Calculated properties

Task: estimate the LAK result for ordered ZnS0.5Se0.5 (P3m1) (under biaxial strain of +0.8% in the (0001) plane).
Answer: hole mass (harmonic mean over directions) 0.450 m_e

Task: estimate the AM05 result for GeZn3O4 (P3m1).
Answer: hole mass (harmonic mean over directions) 2.220 m_e

Q: What does MS2 give for Rb2SiF6 (Fm-3m) (remark: doubtful)?
A: The hole mass (harmonic mean over directions) is 9.299 m_e.

Task: estimate the GGA-PBE result for Pb2HfZrO6 (I4/m).
Answer: hole mass (harmonic mean over directions) 0.760 m_e

Task: estimate the mBJ result for BaSr2Zr3O9 (P4/mmm).
Answer: hole mass (harmonic mean over directions) 1.742 m_e

Q: What does revTPSS give for a 2D sheet of ordered HfSe1.5S0.5 (uniaxial Δa/a0 = +1.6% at fixed transverse dimensions, with a the shortest lattice vector)?
A: The hole mass (harmonic mean over directions) is 0.199 m_e.

Task: estimate the GGA-PBE result for BaSr2Hf3O9 (P-3m1) (remark: doubtful).
Answer: hole mass (harmonic mean over directions) 1.275 m_e

Task: estimate the GGA-PBE result for Ba2HfZrO6 (P4/mmm) ((110) biaxial strain, ε∥ = -2.4%, ε⊥ = 0) (remark: doubtful).
Answer: hole mass (harmonic mean over directions) 1.235 m_e

Q: What does r²SCAN give for Y2ScInN4 (Cccm) (remark: doubtful)?
A: The hole mass (harmonic mean over directions) is 0.528 m_e.

Q: What does r²SCAN give for wurtzite SiC (under biaxial strain of +0.75% in the (0001) plane)?
A: The hole mass (harmonic mean over directions) is 0.582 m_e, the energy relative to the unstrained cell is 2.254 meV/atom and the mean in-plane stress, positive in tension is 4.589 GPa.
When unstrained SiC (4H, P63mc) is measured, the hole mass is 1 m_e (300 K).

Q: What does SCAN give for a 2D sheet of SnGeHf2O6 (+0.5% equibiaxial in-plane strain)?
A: The hole mass (harmonic mean over directions) is 1.410 m_e.

Task: estimate the PBE+D3(BJ) result for GeSi2N4 (Cc) (-1% strain applied along the [001] axis) (remark: doubtful).
Answer: hole mass (harmonic mean over directions) 1.301 m_e